Calculated properties

Si0.5Ge0.5(100), with OH on each dimer's Si and H on its Ge, on alternate sides of the row, recoil ejection of GeH from the surface, kick along the outward normal to the group GeH as a whole, which has 1 Ge-Ge and 2 Ge-Si bonds to the surface and whose Ge lies 2.12 Å below the highest atom, 1.22 nm² cell at 0 K, one trajectory after a recoil of 8.166 eV by r²SCAN molecular dynamics → outward normal displacement Δz of GeH at 144.74 fs 3.51 angstrom, outward normal displacement Δz of GeH at 182.16 fs 4.02 angstrom